DFT results

Calculations on intermetallic VNiRuAl (F-43m) with r2SCAN+SOC yield a spin part of the magnetisation of 0.46 T.

With r2SCAN+SOC, we obtain for intermetallic Sc₂Co₃Pd (P6₃/mmc) a spin part of the magnetisation of 0.44 T.

With r2SCAN+SOC, we obtain for intermetallic NbMn₄Ni₁₅ (P4/mmm) a spin part of the magnetisation of 1.12 T.

Calculations on intermetallic WFe₄Ir (F-43m) with r2SCAN+SOC yield a spin part of the magnetisation of 1.42 T.

Calculations on ZrNi4Ir (F-43m) with r2SCAN+SOC yield a spin part of the magnetisation of 0.26 T.

With r2SCAN+SOC, we obtain for Mn₃AuN (manganese gold nitride) (Pm-3m) a spin part of the magnetisation of 1.96 T.

Calculations on Co2MnGe (P4/mmm) with r2SCAN+SOC yield a spin part of the magnetisation of 1.26 T. Experimentally, Co2MnGe (L21, Fm-3m) has a saturation magnetisation of 1.259 T.

Calculations on Co21In2B6 (Fm-3m) with r2SCAN+SOC yield a spin part of the magnetisation of 1.14 T.

With r2SCAN+SOC, we obtain for Cr₂O₃ (chromium oxide) (Ia-3) a spin part of the magnetisation of 1.39 T.

With r2SCAN+SOC, we obtain for Fr₂RbRuF₆ (francium rubidium ruthenium fluoride) (Fm-3m) a spin part of the magnetisation of 0.06 T.

Calculations on L21 Pd₂MnSb with r2SCAN+SOC yield a spin part of the magnetisation of 0.79 T. Experiment gives it a saturation moment per atom of 1.1 μB (L2_1 Heusler).

Calculations on MgCr₄Se₈ (magnesium chromium selenide) (F-43m) with r2SCAN+SOC yield a spin part of the magnetisation of 0.41 T.

Calculations on intermetallic VMnIrZn (F-43m) with r2SCAN+SOC yield a spin part of the magnetisation of 0.50 T.

With r2SCAN+SOC, we obtain for Cu3Au-type MnNi₃ a spin part of the magnetisation of 1.46 T. When it is measured, the saturation magnetisation is 1.09 T (Cu3Au(L1_2) type, ordered, extrapolated to 0 K, highest reported value).

Calculations on MnFeSb (manganese iron antimonide) (F-43m) with r2SCAN+SOC yield a spin part of the magnetisation of 0.44 T.

Calculations on intermetallic Ti₄MnCo (P4/mmm) with r2SCAN+SOC yield a spin part of the magnetisation of 0.50 T.